Rh2 Sb1 (Pnma) | DFT (r2SCAN) | energy of the lowest-lying plasmon: 20.84 eV | spectral width of the hyperbolic regime: 0.00 eV
Ir1 Ru1 Si2 Yb1 (I-4m2), 193Ir Mössbauer parameters | DFT (r2SCAN) | Ir quadrupole splitting: 2.19 mm/s | iridium electric field gradient (Vzz): 14.2 ×10²¹ V/m² | EFG asymmetry parameter η at the Ir site: 0.00
Cu1 Nb3 O8 (P2_1/c), antisite Nb on the Cu sublattice (NbCu), in the growth that favours it most | r²SCAN with HSE06 band edges | energy of formation for net charge +4 with the electron chemical potential at the VBM: -0.41 eV | energy of formation for net charge +3 with the electron chemical potential at the VBM: 0.66 eV | energy of formation for net charge +2 with the electron chemical potential at the VBM: 1.82 eV | energy of formation for net charge 0 with the electron chemical potential at the VBM: 4.50 eV
ErSi on AlGaN2(10-10) | r²SCAN with HSE06 band edges (remark: this method failed its lab check; 4f levels left out) | Ec − EF at the interface: 1.62 eV | EF − Ev at the interface: 2.56 eV